First-principles data

With PBE, we obtain for TiO (titanium monoxide) (Pm$\bar{3}$m, cubic) a formation energy from the elements of -2.45 eV/atom. Experimentally, TiO (NaCl type, Fm-3m) has a formation enthalpy of -517 kJ/mol. With r2SCAN+U, we obtain for NaV$_2$F$_6$ (P4/nbm, tetragonal) a formation energy from the elements of -3.09 eV/atom. With r2SCAN+rVV10, we obtain for CuNi(CN$_2$)$_2$ (P2$_1$/c, monoclinic) a net magnetization of 0.00 μ_B/atom. With HSE06, we obtain for Cs$_2$Si$_2$O$_3$S$_2$ (Cmc2$_1$, orthorhombic) a calculated minimum direct band gap of 5.04 eV. With PBE, we obtain for TiTa$_2$Co$_3$ (R$\bar{3}$m, rhombohedral) a crystal density of 11.91 g/cm³, a decomposition energy (negative if stable) of 28 meV per atom, an atomization energy per atom of 6.38 eV/atom and a D(E$_F$) of 1.44 per eV per atom. With r2SCAN, we obtain for CsFe(CO$_3$)$_2$ (R$\bar{3}$, rhombohedral) a formation energy from the elements of -1.65 eV/atom. Calculations on La$_3$Pt$_4$Ge$_4$ (Immm, orthorhombic) with r2SCAN yield a net magnetization of 0.00 μ_B/atom. With PBE force theorem, Monte Carlo, we obtain for Rb2NiMnCl6 (P4/mmm) (transition: Néel) an AFM transition temperature T_N from force-theorem J$_{ij}$ of 488 K.